## Ir₂(SO₄)₃ [R3̄, rhombohedral], start: r²SCAN
GW (G₀W₀@r2SCAN) results
computed Eg: 4.5 eV

## NaZn₆Mo₁₆TcO₅₆ [P1, triclinic]
HSE06 results
computed Eg: 2.6 eV

## α-Mg₂C₃
r2SCAN+rVV10 results
computed Eg: 1.9 eV

## Mg2WMoN4 [Pmmn]
r2SCAN results
computed Eg: 0.9 eV

## Sc₂Zr₂C₃ [C2/m, monoclinic]
r2SCAN results
computed Eg: 0.0 eV

## Mo3Ga3Ge2As [C2]
HSE06 results
computed Eg: 0.0 eV

## Hf₅Sn₂B₈ [P6̄m2, hexagonal]
r2SCAN results
computed Eg: 0.0 eV

## NaSbSe2 [R-3m]
r2SCAN+rVV10 results
computed Eg: 0.9 eV
measured: NaSbSe2 (Fm-3m): band gap = 1.3 eV (298 K, approximate)

## Li₃Al₃Sb₄ [P4̄2m, tetragonal]
HSE06 with spin-orbit coupling results
computed Eg: 1.1 eV

## Rb3LaIrO6 [C2]
HSE06 results
computed Eg: 2.3 eV

## Cs2PbSe2 [P21/c]
r2SCAN+rVV10 results
computed Eg: 1.9 eV

## GdAg₂₄Al₇F₄₈ [P1̄, triclinic]
HSE06 results
computed Eg: 3.2 eV